| compound | symmetry | case | method | remark | result |
|---|---|---|---|---|---|
| Si3Se4 | Pbam | - | PET-MAD-S 1.6 (machine-learned potential) | - | formation energy per atom -0.08 eV atom⁻¹ |
| NaPCO | R-3 | - | DFT (r2SCAN) | - | formation energy per atom -0.90 eV atom⁻¹ |
| Li6NCl3 | P-3m1 | - | HSE06+BSE | - | E_B of the lowest-lying direct exciton 0.617 eV; energy of the first bright exciton 2.861 eV; n(589 nm) with excitonic effects 2.043 |
| TaMoN | P4/nmm | - | DFT (r2SCAN) | without LO-TO splitting | top zone-centre optical mode 595 cm^-1 |
| MgZn3Se2Te2 | P3m1 | -1.2% biaxial strain in the (0001) plane | GW (G₀W₀@r2SCAN) | - | calculated direct gap E_g,dir 2.014 eV |
| Au5Pd3Pt4 | Cm | - | r2SCAN+SOC | - | volume per atom 16.0 Å³/atom |
| PtHf3S7Te | R3m | - | r2SCAN+rVV10 | - | volume per atom 22.8 Å³/atom |
| TeAsCl | P3m1 | - | rVV10 | - | volume per atom 27.6 Å³/atom |
| ZrSe2 | P63/mmc | - | DFT (LDA) | doubtful: it includes the strain energy of another functional's geometry | total energy with respect to the R-3m structure 134.5 meV/atom |
| Ir6Hf3InMg2 | Immm | - | DFT-PBEsol | - | volume per atom 16.1 Å³/atom |
| PdPt2Y | P4/mmm | - | MS2 | - | volume per atom 16.8 Å³/atom |
| CoKCs2H6 | Fm-3m | - | hybrid DFT (HSE06) | - | calculated band gap E_g 4.14 eV |
| SnPb3SeTe3 | P4/mmm | - | DFT-PBEsol | - | calculated band gap E_g 0.00 eV |
| L12 SnPd3 | Pm-3m | (001) in-plane biaxial strain of +1.2% | PET-OMat-S (machine-learned potential) | - | strain energy 2.463 meV/atom; mean biaxial stress (tension positive) 1.926 GPa |
| RhLaPoO6 | P312 | - | DFT (r2SCAN) | - | calculated direct gap E_g,dir 1.005 eV |
| Zn5CdSe2Te4 | P3m1 | - | DFT (r2SCAN) | - | formation energy per atom -0.63 eV atom⁻¹ |
| PtMo3Hf2 | R-3m | with the lattice vectors of Hf2Ta3Pt | DFT-PBEsol | without LO-TO splitting | top zone-centre optical mode 252 cm^-1 |
| Ru2LaMgGe2 | P4mm | - | DFT (r2SCAN) | - | formation energy per atom -0.58 eV atom⁻¹ |
| InTaMg2 | P4/mmm | - | PET-OMat-S (machine-learned potential) | - | lowest zone-center optical phonon frequency (negative if imaginary) 128.2 cm^-1 |
| BiK2Cs | Fm-3m | - | PET-OMAD-S (machine-learned potential) | - | modulus of rigidity (Hill average) 7.81 GPa; Hill-averaged Young's modulus 19.24 GPa; single-crystal elastic constant C11 18.81 GPa; single-crystal elastic constant C12 8.56 GPa; single-crystal elastic constant C44 10.36 GPa; ν_H 0.232 |
| AlMo4 | I4/m | - | PET-OMat-S (machine-learned potential) | - | B_0 216 GPa |
| SnSi3 | Pmmn | under uniaxial strain of -4.5% in the [010] direction | PET-OMat-S (machine-learned potential) | - | strain energy 19.31 meV/atom; uniaxial stress (tension positive) -5.804 GPa |
| Ca2SF2 | P-3m1 | +4.5% shear deformation between [0001] and [1-100] | HSEsol | - | calculated band gap E_g 4.62 eV |
| FeMg2H6 | Fm-3m | - | DFT-PBEsol | doubtful | harmonic average of the effective mass of holes over crystal directions 6.910 m_0 |